Crystal  Symmetry  Case  Functional  Remark  Result
rhombohedral In5AlN6  R3  neutral interstitial Cu atom, 24-atom simulation cell  DFT-PBE  -  computed energy separation between the highest filled and lowest empty states 0.000 eV
triclinic GaAl4AsSb4  P1  Zn dopant on an Al site (site 1 of 4), 1 of 12 replaced  DFT-r2SCAN  -  computed energy separation between the highest filled and lowest empty states 0.000 eV
tetragonal MnCr2O4  I4_1md  neutral Mn on the Cr site, 28-atom simulation cell  DFT (LDA)  -  computed energy separation between the highest filled and lowest empty states 0.193 eV
trigonal GeBi2Sb2Te7  P-3m1  neutral Te on the Sb site, 36-atom simulation cell  r²SCAN+rVV10  doubtful: the moment doesn't fit the electron count, so bands are partly filled on this k-mesh  computed energy separation between the highest filled and lowest empty states 0.000 eV
monoclinic InGaAs2  Pm  neutral Ga vacancy (site 4 of 4), 32-atom simulation cell  DFT (LDA)  -  computed energy separation between the highest filled and lowest empty states 0.000 eV
tetragonal Ga3As2Sb  I-4m2  -  PBE+D3(BJ)  -  computed energy separation between the highest filled and lowest empty states 0.000 eV
rhombohedral Li2TaNbO6  R3  Pd dopant on a Li site (site 2 of 2), 1 of 8 replaced  HSEsol  -  computed energy separation between the highest filled and lowest empty states 2.057 eV; net μ_spin per cell 1 Bohr magnetons; maximum atom-resolved spin moment 0.815 Bohr magnetons
tetragonal SnGe7  I-42m  Mn dopant on a Sn site, 1 of 4 replaced  HSEsol  doubtful: the moment doesn't fit the electron count, so bands are partly filled on this k-mesh  computed energy separation between the highest filled and lowest empty states 0.000 eV; net μ_spin per cell 3.75 Bohr magnetons; maximum atom-resolved spin moment 4.046 Bohr magnetons